Computed values

optB88-vdW run on Pd7In (Fm-3m), Ag substituting for In, 1 in 4 finished: DOS near EF (about ±0.4 eV) = 1.229 states/eV per atom
TM run on Au₃Sn₃Bi (R3̄, rhombohedral) (remark: doubtful: it includes the strain energy of another functional's geometry) finished: ΔHf = 0.0 eV per atom
DFT (PBEsol) run on Ba₂SrCaP₂O (Immm, orthorhombic) finished: K0 = 53 GPa
vdW-DF-C09 run on LaAuAs (P3m1, trigonal), neutral As-on-Au antisite (As_Au), 27-atom supercell, referenced to the pure elements (remark: doubtful: it includes the strain energy of another functional's geometry) finished: formation energy = 0.3 eV
vdW-DF2 run on MgHgZnSe₃ (P3m1, trigonal), In dopant on a Hg site (In_Hg), substitution level 1/4 finished: calculated largest spacing between adjacent energy levels near the Fermi level = 0.478 eV, calculated highest occupied to lowest unoccupied eigenvalue gap = 0.000 eV
DFT (r2SCAN) run on YSc₄InN₆ (Pm, monoclinic) finished: cell parameter a = 5.645 angstrom, cell length b = 3.254 angstrom, lattice parameter c = 7.933 angstrom
DFT (r2SCAN) run on cation-ordered orthorhombic zinc titanium nitride(010) surface, 13.0 Å thin film finished: EA = 2.5 eV
PET-OMat-S (machine-learned potential) run on ZrCoGe(001) surface (Pnma, orthorhombic), 7.1 Å thin film finished: surface formation energy = 2.1 J/m^2